AlN (aluminum nitride) (F-43m), in shear on (111) along [-1-12], other stresses relaxed by DFT-r2SCAN (remark: past the first instability in r2SCAN) → minimum Al–N distance at maximum stress among atoms that are neighbors in the unstrained crystal 1.84 Å, longest Al-N distance at maximum stress among pairs that are neighbours in the undeformed lattice 2.01 Å